DFT results

Calculations on CeAsP4 (P21/m) with r²SCAN yield a nearest neighbours (P–P) of 2.16 Å, a nearest neighbours (As–P) of 2.33 Å and a nearest neighbours (Ce–P) of 3.05 Å.